Calculated properties

We ran r²SCAN on F on O's site next to N on O's site in cubic Sc2O3 (Ia-3) (charge 0, C1 symmetry) and found that its mean separation of the defect's nitrogen atom from 4 neighbouring scandium atoms is 2.074 angstrom, its mean separation of the defect's fluorine atom from 2 neighbouring scandium atoms is 2.169 angstrom and its net integrated spin magnetization is 0 μB.